DFT results

formula	symmetry	case	functional	volume [Å3/atom]
Hf₃Ta₃BC₅	Cm	+1.6% (001) biaxial strain	PBEsol	12.0
Sc₃In₂AlN₆	P3m1	-	PBEsol	11.2
V₄Ni₃P₈	P-4m2	-	PBE	12.8
CaY₂FeO₆	R-3	-	MACE-MPA-0 (machine-learned potential)	13.1